{"compound": "SrPb(CO3)2", "space_group": "Pm", "method": "DFT (r2SCAN)", "theoretical minimum direct band gap [eV]": 4.79}
{"compound": "niobium dioxide fluoride", "space_group": "Cc", "method": "r2SCAN+rVV10", "E_f [eV per atom]": -3.08}
{"compound": "Li2ScTl", "space_group": "Fm-3m", "method": "DFT (r2SCAN)", "net magnetic moment μ [Bohr magnetons per atom]": 0.00}
{"compound": "Ba2RhPaO6", "space_group": "Fm-3m", "method": "DFT (r2SCAN)", "ρ [g/cm^3]": 7.88, "signed distance to the hull of all other phases (positive above) [meV per atom]": -46, "cohesive energy [eV per atom]": 6.23}
{"compound": "Lu2H2OI2", "space_group": "P3m1", "method": "hybrid DFT (HSE06)", "theoretical minimum direct band gap [eV]": 3.22}
{"compound": "PuMgRh2", "space_group": "Fm-3m", "method": "DFT (r2SCAN)", "E_f [eV per atom]": -0.58}
{"compound": "Hg2Cd", "space_group": "P6/mmm", "system": "wavelength: 708, thickness: 10", "method": "DFT (r2SCAN)", "minimum principal-axis plasma energy ħω_p,min [eV]": 6.32, "R at 708 nm [%]": 57, "−ε1/ε2 at 708 nm": 0.57, "lightness in CIE L*a*b* colour space": 86, "color coordinate a*": -4, "b*": -4}
{"compound": "HgSbF3", "space_group": "R3m", "method": "rev-vdW-DF2", "volume [Å³ per atom]": 21.9}
{"compound": "Cd2GeS4", "space_group": "I-42m", "method": "PBEsol, for one domain at 0 K", "magnitude of the longitudinal piezoelectric coefficient d33 along c [pC/N]": 0.0}
{"compound": "SrSbH", "space_group": "P21/m", "method": "DFT (r2SCAN)", "volume [Å³ per atom]": 26.0}
{"compound": "Tc6CoGe", "space_group": "Pmm2", "method": "a learned potential, which relaxed it where DFT didn't", "relaxed volume (MLIP only) [Å³ per atom]": 13.74, "formation energy from geometry optimization with a machine learning interatomic potential alone [eV per atom]": -0.005, "MLIP hull distance at the MLIP-optimized geometry [meV per atom]": 65}
{"compound": "cesium trifluorostannate", "space_group": "R3m", "method": "DFT (LDA)", "net magnetic moment μ [Bohr magnetons per atom]": 0.00}
{"compound": "K2OsO2Cl4", "space_group": "I4/mmm", "system": "element: O, hole: whole", "method": "r2SCAN, with a whole hole", "first inflection point of the O K-edge with a full core hole [eV]": 529.2, "energy of the first absorption maximum at the oxygen K edge in the full-core-hole (FCH) approximation [eV]": 529.6, "O K-edge XANES first-peak cross section (full core hole) [Mb]": 2.668, "O K-edge XANES main peak position with a full core hole [eV]": 529.6}
{"compound": "Li3CuCl4", "space_group": "I4/mmm", "method": "r2SCAN+rVV10", "DOS effective mass of electrons mde [m0]": 0.58, "m*e along the lightest axis [m0]": 0.43, "largest principal value of the conduction-band effective mass tensor [m0]": 1.18, "vertical energy gap from the conduction band edge to the next band up [eV]": 2.48, "hole density-of-states effective mass [m0]": 3.04, "effective hole mass mh* along the direction of smallest mass [m0]": 0.65}
{"compound": "KB6", "space_group": "Pm-3m", "method": "DFT (r2SCAN)", "bulk resistivity at room temperature [micro-ohm cm]": 7.7}
{"compound": "cubic antiperovskite Mg3SbN", "method": "r2SCAN, of the electrons alone, at long wavelengths", "refractive index n": 3.224, "linear birefringence": 0.000}